[r²SCAN+rVV10 with HSE06 band edges] monolayer Bi2Te2Se stacked on monolayer phosphorene: conduction-band offset (Bi2Te2Se minus phosphorene) = -1.16 eV
[r²SCAN+rVV10 with HSE06 band edges] monolayer GeSe stacked on monolayer WSe2: conduction-band offset (GeSe minus WSe2) = 0.380 eV
[r²SCAN+rVV10 with HSE06 band edges] monolayer MoSi2N4 stacked on monolayer HgI2: conduction-band offset (MoSi2N4 minus HgI2) = 0.348 eV
[r²SCAN+rVV10 with HSE06 band edges] monolayer YOI stacked on monolayer ZrNI: conduction-band offset (YOI minus ZrNI) = 1.78 eV
[r²SCAN+rVV10 with HSE06 band edges] monolayer MgBr2 stacked on monolayer ZrNCl: conduction-band offset (MgBr2 minus ZrNCl) = 2.40 eV
[r²SCAN+rVV10 with HSE06 band edges] monolayer InOCl stacked on monolayer SnS2: conduction-band offset (InOCl minus SnS2) = 0.472 eV
[r²SCAN+rVV10 with HSE06 band edges] CF on PtTeS: conduction-band offset (CF minus PtTeS) = 1.29 eV
[r²SCAN+rVV10 with HSE06 band edges] monolayer GaGeTe stacked on monolayer GaS: conduction-band offset (GaGeTe minus GaS) = -0.196 eV
[r²SCAN+rVV10 with HSE06 band edges] monolayer CH stacked on monolayer WS2: conduction-band offset (CH minus WS2) = 2.74 eV
[r²SCAN+rVV10 with HSE06 band edges] monolayer MgI2 stacked on monolayer MoTe2: conduction-band offset (MgI2 minus MoTe2) = 1.16 eV
[r²SCAN+rVV10 with HSE06 band edges] MoSTe on Bi2Te2S (remark: unreliable, as it has next to no gap): conduction-band offset (MoSTe minus Bi2Te2S) = 1.41 eV
[r²SCAN+rVV10 with HSE06 band edges] monolayer WSe2 stacked on monolayer MoSeTe: conduction-band offset (WSe2 minus MoSeTe) = -0.0836 eV
[r²SCAN+rVV10 with HSE06 band edges] monolayer BiI3 stacked on monolayer phosphorene: conduction-band offset (BiI3 minus phosphorene) = -0.793 eV
[r²SCAN+rVV10 with HSE06 band edges] monolayer HfS3 stacked on monolayer SnS: conduction-band offset (HfS3 minus SnS) = -1.56 eV
[r²SCAN+rVV10 with HSE06 band edges] Bi2Se3 on HfSSe: conduction-band offset (Bi2Se3 minus HfSSe) = -0.629 eV
[r²SCAN+rVV10 with HSE06 band edges] BN on WSSe: conduction-band offset (BN minus WSSe) = 2.26 eV